First-principles data

DFT-HSE06 run on tetragonal strontium titanate [I4/mcm], Rh on the Ti site, charge +1, spin 1, about C1 symmetry, nucleus: O with 1 Rh at 1.86 Å, 1 Ti at 2.16 Å and 2 Sr at 2.69 Å, 1.86 Å from the atom with the most spin (remark: some of the distortion may be the host's own) finished: isotropic ¹⁷O HFCC = -12.5 MHz, ¹⁷O anisotropic hfi parameter (A∥ − a)/2 = 13.8 MHz, ¹⁷O NQCC = -3.68 MHz, EFG asymmetry parameter η = 0.05, spin density integrated over the atom's Voronoi cell = 0.331 electrons, net s-electron spin within the atom's projector augmented-wave sphere = 0.005 electrons
DFT-HSE06 run on periclase (magnesium oxide), Na–B defect pair (Na_Mg–B_Mg), charge -1, spin 1/2, about Cs symmetry, nucleus: O with 5 Mg at 1.95 to 2.05 Å, 2.75 Å from the atom with the most spin, mean of 2 alike finished: isotropic ¹⁷O HFCC = -45.9 MHz, ¹⁷O anisotropic hfi parameter (A∥ − a)/2 = -4.66 MHz, ¹⁷O NQCC = 1.72 MHz, EFG asymmetry parameter η = 0.13, spin density integrated over the atom's Voronoi cell = 0.043 electrons, net s-electron spin within the atom's projector augmented-wave sphere = 0.005 electrons
DD-PBE0 on HSE06 geometries run on monoclinic zirconia [P21/c], H–Nb defect pair (H_i–Nb_Zr), charge +1, spin 1/2, about C1 symmetry, nucleus: O with 1 Nb at 2.08 Å and 3 Zr at 2.17 to 2.27 Å, 2.08 Å from the atom with the most spin finished: isotropic ¹⁷O HFCC = -0.51 MHz, ¹⁷O anisotropic hfi parameter (A∥ − a)/2 = -6.64 MHz, ¹⁷O NQCC = -1.28 MHz, spin density integrated over the atom's Voronoi cell = 0.049 electrons
DFT-HSE06 run on rutile (titanium dioxide), Tc on the Ti site, charge +1, spin 1, about C2 symmetry, nucleus: O with 1 Tc at 1.85 Å and 2 Ti at 2.08 Å, 1.85 Å from the atom with the most spin finished: isotropic ¹⁷O HFCC = 0.38 MHz, ¹⁷O anisotropic hfi parameter (A∥ − a)/2 = -7.21 MHz, ¹⁷O NQCC = 2.64 MHz, EFG asymmetry parameter η = 0.87, spin density integrated over the atom's Voronoi cell = 0.061 electrons, spin-up minus spin-down p occupation in the atom's PAW sphere = 0.031 electrons
r2SCAN on HSE06 geometries run on ordered Hf0.5Zr0.5O2 [Pc], Ti–Al defect pair (Ti_Hf–Al_Zr), polar orthorhombic phase, Hf and Zr in alternate (001) planes, charge 0, spin 1/2, about C1 symmetry, nucleus: O with 1 Ti at 1.96 Å and 2 Zr at 2.03 to 2.28 Å, 2.7 Å from the atom with the most spin (remark: a lower, rearranged state exists; in a test radical the isotropic part was over 25% off the all-electron value) finished: isotropic ¹⁷O HFCC = -10.1 MHz, ¹⁷O anisotropic hfi parameter (A∥ − a)/2 = -9.41 MHz
r2SCAN on HSE06 geometries run on rutile tin dioxide [P42/mnm], C on the O site, charge +3, spin 1/2, about C1 symmetry, nucleus: O with 1 C at 1.37 Å and 2 Sn at 2.12 to 2.17 Å, 1.37 Å from the atom with the most spin (remark: this charge is never the stable one; a lower, rearranged state exists; in a test radical the isotropic part was over 25% off the all-electron value) finished: isotropic ¹⁷O HFCC = -29.2 MHz, ¹⁷O anisotropic hfi parameter (A∥ − a)/2 = -26.9 MHz
DFT-HSE06 run on zircon-type ZrSiO4, Al–Al defect pair (Al_Si–Al_Si), charge -1, spin 1/2, about Cs symmetry, nucleus: O with 1 Al at 1.81 Å and 2 Zr at 2.22 to 2.34 Å, with the most spin (remark: this charge is never the stable one) finished: isotropic ¹⁷O HFCC = -46.2 MHz, ¹⁷O anisotropic hfi parameter (A∥ − a)/2 = -123 MHz, ¹⁷O NQCC = -14.2 MHz, EFG asymmetry parameter η = 0.16, spin density integrated over the atom's Voronoi cell = 0.828 electrons, net s-electron spin within the atom's projector augmented-wave sphere = 0.012 electrons
DFT-HSE06 run on α-alumina [R-3c], Ru on the Al site, charge +2, spin 3/2, about C3 symmetry, nucleus: O with 1 Ru at 1.89 Å and 3 Al at 1.91 to 2.06 Å, 1.89 Å from the atom with the most spin, mean of 3 alike finished: isotropic ¹⁷O HFCC = -5.22 MHz, ¹⁷O anisotropic hfi parameter (A∥ − a)/2 = 5.74 MHz, ¹⁷O NQCC = -3.65 MHz, EFG asymmetry parameter η = 0.53, spin density integrated over the atom's Voronoi cell = 0.182 electrons, net s-electron spin within the atom's projector augmented-wave sphere = 0.003 electrons
DFT-HSE06 run on m-hafnium oxide, Lu–Lu defect pair (Lu_Hf–Lu_Hf), charge -1, spin 1/2, about C1 symmetry, nucleus: O with 3 Hf at 2.05 to 2.15 Å, 2.68 Å from the atom with the most spin (remark: this charge is never the stable one) finished: isotropic ¹⁷O HFCC = -13.2 MHz, ¹⁷O anisotropic hfi parameter (A∥ − a)/2 = -12.5 MHz, ¹⁷O NQCC = -1.45 MHz, EFG asymmetry parameter η = 0.69, spin density integrated over the atom's Voronoi cell = 0.071 electrons, net s-electron spin within the atom's projector augmented-wave sphere = 0.002 electrons
PBEsol on HSE06 geometries run on HfSiO4 [I41/amd], Si on Hf's site next to a vacancy of O, charge +1, spin 1/2, about Cs symmetry, nucleus: O with 1 Si at 1.59 Å and 1 Hf at 2.00 Å, 3.51 Å from the atom with the most spin, mean of 2 alike (remark: this charge is never the stable one) finished: isotropic ¹⁷O HFCC = -4.70 MHz, ¹⁷O anisotropic hfi parameter (A∥ − a)/2 = -1.63 MHz, ¹⁷O NQCC = -2.96 MHz, spin density integrated over the atom's Voronoi cell = 0.018 electrons
r2SCAN on HSE06 geometries run on β-Ga2O3 [C2/m], Be on Ga's site next to S on O's site, charge 0, spin 1/2, on the Ga site with 4 O at a mean 1.84 Å and the O site with 3 Ga at a mean 1.91 Å, about Cs symmetry, nucleus: O with 1 Be at 1.61 Å and 2 Ga at 1.84 to 1.93 Å, 2.81 Å from the atom with the most spin, mean of 2 alike (remark: this charge is never the stable one; in a test radical the isotropic part was over 25% off the all-electron value) finished: isotropic ¹⁷O HFCC = -12.8 MHz, ¹⁷O anisotropic hfi parameter (A∥ − a)/2 = -10.1 MHz
r2SCAN on HSE06 geometries run on alpha-quartz germanium dioxide, P–Al defect pair (P_Ge–Al_Ge), charge +1, spin 1/2, about C1 symmetry, nucleus: O with 1 Al at 1.71 Å and 1 Ge at 1.73 Å, 2.7 Å from the atom with the most spin (remark: HSE06, which gave the structure, may spread the hole too far; in a test radical the isotropic part was over 25% off the all-electron value) finished: isotropic ¹⁷O HFCC = -21.2 MHz, ¹⁷O anisotropic hfi parameter (A∥ − a)/2 = -25.7 MHz